- rhombohedral CsBeBr3 (R3m), neutral Br vacancy (V_Br), 35-atom cell, from the pure elements: N12 (remark: doubtful: it includes the strain energy of another functional's geometry) formation enthalpy 3.40 eV
- orthorhombic Pb3SnS2Se2 (Pmm2), neutral Pb vacancy (V_Pb) (site 2 of 3), 32-atom cell, from the pure elements: HSE06 (remark: doubtful: it includes the strain energy of another functional's geometry) formation enthalpy 2.44 eV
- InAl5As6 (R3), neutral Al vacancy (site 1 of 3), 24-atom cell, from the pure elements: r2SCAN formation enthalpy 4.49 eV
- cubic HfPtCuIn (F-43m), neutral B in an interstitial position (B_i), 32-atom cell, from the pure elements: HSE06 (remark: doubtful: it includes the strain energy of another functional's geometry) formation enthalpy 2.36 eV
- NbPd6Sn (P4/mmm), neutral Nb vacancy, 32-atom cell, from the pure elements: r2SCAN formation enthalpy 1.58 eV
- trigonal Ru2RhAl3 (P-3m1), neutral Rh vacancy (V_Rh), 36-atom cell, from the pure elements: r2SCAN formation enthalpy 2.84 eV
- cubic ScCoNiGa (F-43m), neutral Sc antisite on the Co site (Sc_Co), 32-atom cell, from the pure elements: r2SCAN+rVV10 formation enthalpy 0.93 eV
- cubic MnZnCr4S8 (F-43m), neutral S vacancy (V_S) (next to 3 Cr and 1 Zn), 28-atom cell, from the pure elements: HSE06 (remark: doubtful: it includes the strain energy of another functional's geometry) formation enthalpy 3.75 eV
- RhCuAl2 (Fm-3m), neutral Rh vacancy, 32-atom cell, from the pure elements: r2SCAN formation enthalpy 2.26 eV
- PtCu3Al3 (R3m), neutral Pt-on-Al antisite (next to 6 Al and 6 Cu), 28-atom cell, from the pure elements: r2SCAN (remark: doubtful) formation enthalpy -1.15 eV
- UNi4Zn (F-43m, No. 216), neutral U antisite on the Zn site, relative to the pure elements, supercell of 24 atoms: MS1 (remark: doubtful: it includes the strain energy of another functional's geometry) formation enthalpy 0.68 eV
- OsClBr3 (Cc), neutral Cl-on-Br antisite (site 2 of 3), 30-atom cell, from the pure elements: rVV10 formation enthalpy -0.20 eV
- orthorhombic Y3Sc2In2N7 (Imm2), neutral O in an interstitial position (O_i), 28-atom cell, from the pure elements: r2SCAN formation enthalpy -0.07 eV
- tetragonal TaNb14Rh (P4/mmm), neutral Nb vacancy (V_Nb) (site 5 of 5), 32-atom cell, from the pure elements: r2SCAN formation enthalpy 3.13 eV
- monoclinic CaMgF4 (C2/c), neutral Mg vacancy (V_Mg), 24-atom cell, from the pure elements: r2SCAN formation enthalpy 13.35 eV
- cubic Mn3Co8Si5 (Pm-3m), neutral Co vacancy (V_Co), 32-atom cell, from the pure elements: r2SCAN+rVV10 (remark: doubtful: it includes the strain energy of another functional's geometry) formation enthalpy 1.62 eV
- trigonal Y2Ge (P31m), neutral Y vacancy (V_Y) (12-fold site), 27-atom cell, Y-rich: r2SCAN+SOC (remark: doubtful: it includes the strain energy of another functional's geometry) formation enthalpy 1.48 eV
- tetragonal La2Rh4Ge3Si (P-4m2), neutral Ge vacancy (V_Ge) (5-fold site), 30-atom cell, from the pure elements: PBEsol formation enthalpy 3.46 eV
- rhombohedral Sr2Pd3Ge (R-3m), neutral Pd vacancy (V_Pd), 24-atom cell, from the pure elements: PBEsol formation enthalpy 1.68 eV
- Mg6Ga5N (R-3c), neutral Mg interstitial, 24-atom cell, from the pure elements: r2SCAN+SOC (remark: doubtful: it includes the strain energy of another functional's geometry) formation enthalpy 1.35 eV
- hexagonal Zr2ZnN (P6_3/mmc), neutral N vacancy (V_N), 32-atom cell, from the pure elements: PBEsol formation enthalpy 4.56 eV
- cubic TiNbV4 (F-43m), neutral vanadium antisite on the Ti site, 24-atom cell, from the pure elements: r2SCAN formation enthalpy 0.15 eV
- hexagonal LaPd3In2 (P6_3/mmc), neutral In vacancy (V_In), 36-atom cell, from the pure elements: HSE06 (remark: doubtful: it includes the strain energy of another functional's geometry) formation enthalpy 2.02 eV
- Ga3As2Sb (P-4m2), neutral Sb vacancy, 24-atom cell, from the pure elements: WC (remark: doubtful: it includes the strain energy of another functional's geometry) formation enthalpy 2.37 eV